Calculated properties

Formula  System  Theory  Remark  ⁹¹Zr isotropic hyperfine coupling constant [MHz]
baddeleyite (zirconia)  scandium substituting for zirconium paired with nitrogen substituting for oxygen (ScZr–NO), charge +1, spin 1/2, on the O site with 3 Zr at a mean 2.09 Å, about C1 symmetry, nucleus: Zr with 7 O at 2.08 to 2.28 Å, 3.14 Å from the atom with the most spin  DD-PBE0 on HSE06 geometries  the isotropic part is numerically unsure by about 3 MHz; the isotropic part lacks core polarization  -13.9